{"compound": "CdZnS2", "space_group": "No. 26", "method": "LDA", "calculated band gap [eV]": 1.44}
{"compound": "(010) Sr2AuN surface", "space_group": "No. 11", "system": "thickness t = 7.8 Å", "method": "HISS", "remark": "doubtful: the gap is so narrow that the bands may be crossed or inverted", "calculated band gap [eV]": 0.11}